DFT results

crystal	case	theory	remark	minimum Cl jump barrier, charge state -1 [eV]
Cl interstitial in amorphous In-Ga-O (In:Ga = 2:1)	mean across sites	HSE06	a learned potential made the glass; not checked against measurements; a lower hop is often missed; one hop doesn't show how mobile it is; the sites that gave a value needn't be typical	1.28